Simulation summary

crystal & space group & system & theory & remark & result \\
\hline
GdVO4 & I41/a & - & r2SCAN & - & specific heat at 300 K 0.415 J/(g K) \\
DyTlTe$_{2}$ & R$\bar{3}$m & - & r2SCAN+rVV10 & - & mean phonon frequency (Tl) 44 cm-1; mean phonon frequency (Dy) 93 cm-1; mean phonon frequency (Te) 96 cm-1 \\
CuAu-ordered Ga2SbAs & P-4m2 & - & r2SCAN+rVV10 & - & vibrational free energy (50 K) 30 meV/atom; vibrational free energy (100 K) 25 meV/atom; vibrational free energy (200 K) 5 meV/atom; vibrational free energy (298 K) -27 meV/atom; vibrational free energy (600 K) -166 meV/atom; vibrational free energy (1000 K) -410 meV/atom \\
SrCaFe2As2F2 & P4mm & at 600 K & r2SCAN & - & frequency below which heat is carried in 100 nm grains (50%) 72 cm-1; frequency below which heat is carried in 100 nm grains (90%) 216 cm-1 \\
In$_{2}$Cs$_{4}$S$_{5}$ & P$\bar{1}$ & - & r2SCAN and r2SCAN+rVV10 & - & highest polar longitudinal frequency 360 cm-1 \\
Y$_{3}$BO$_{3}$S$_{3}$ & P$\bar{1}$ & - & r2SCAN & - & highest phonon frequency 1351 cm-1; highest longitudinal phonon frequency at gamma 1351 cm-1; mean phonon frequency 354 cm-1; Debye temperature of the mean phonon frequency 680 K; widest phonon gap 297 cm-1; zero point energy 65.9 meV/atom \\
CoCuGeS$_{4}$ & Imma & - & r2SCAN & without LO-TO splitting & top optical phonon 417 cm⁻¹ \\
Ba$_{5}$As$_{4}$ & Cmce & - & HSE06 & - & electronic permittivity 8.31; refractive index 2.88; birefringence 0.041; reflectance below the gap 0.235; electronic polarisability 52.5 Å³ per formula unit \\